We ran r2SCAN-D4//ωB97X-D3(BJ) on gaseous TiCl4(OMe2) (name: tetrachloro(dimethyl ether)titanium) (remark: not checked against measurements) and found that its VIE is 10.04 eV, its adiabatic ionization potential is 9.48 eV, its EA_vert is 1.76 eV, its adiabatic electron affinity (AEA) is 2.29 eV and its anion vertical electron detachment energy (VEDE) is 2.59 eV.